Simulation summary

r2SCAN predicts that monoclinic BiSbSe3 in P2_1/m (remark: doubtful) has an electron effective mass of 0.17 electron masses. PBEsol predicts that BeCd3Zn6S10 in Pm has an electron effective mass of 0.17 electron masses. GAM gives tetragonal GaAuGeSe4 in I-4 an electron effective mass of 0.11 electron masses. WC gives orthorhombic Cd2Mg2CsAs3 in Pmmm an electron effective mass of 0.09 electron masses. SCAN+rVV10 gives layered perovskite lanthanum dititanate in P2_1 an electron effective mass of 1.56 electron masses. r2SCAN predicts that monoclinic SnPb3Te4 in C2/m (+1% biaxial strain in the (001) plane) has an electron effective mass of 0.15 electron masses. r2SCAN+rVV10 predicts that trigonal Zn2Ga2O5 in P-3m1 has an electron effective mass of 0.26 electron masses. LDA predicts that rhombohedral CTl4Cl6O in R3m (remark: doubtful) has an electron effective mass of 0.88 electron masses. PBEsol gives trigonal GaInLa2C2O2 in P3m1 an electron effective mass of 0.26 electron masses. r2SCAN gives cubic BiHgBaNa in F-43m (+1.5% biaxial strain in the (111) plane) (remark: doubtful) an electron effective mass of 0.20 electron masses. PBEsol predicts that tetragonal lead tetroxide (-2.4% uniaxial strain along [110]) has an electron effective mass of 0.35 electron masses. PBEsol gives orthorhombic AlCsTe2 in Immm an electron effective mass of 0.48 electron masses. r2SCAN gives LiLa2O3H in Immm (+4.5% shear strain between [100] and [010]) an electron effective mass of 0.67 electron masses. r2SCAN gives rhombohedral CrCsTe2 in R3m an electron effective mass of 0.35 electron masses. r2SCAN gives orthorhombic BiAuCs2 in Cmcm (-1.5% biaxial strain in the (100) plane) (remark: doubtful) an electron effective mass of 0.71 electron masses. PBEsol predicts that tetragonal InTlPd4Hf4Sb2 in I-4 (remark: doubtful) has an electron effective mass of 0.47 electron masses.